Within r2SCAN+U, Ag4FeF8 (C2/m) is found to have a universal anisotropy index of 4.1. Within r²SCAN, the 193Ir Mössbauer spectrum of CoIr2Ga3 (P4/mmm) is found to have a quadrupole splitting (Ir) of 0.41 mm/s, a field gradient Vzz (Ir) of 2.68 ×10²¹ V/m² and a field gradient's asymmetry (Ir) of 0.00.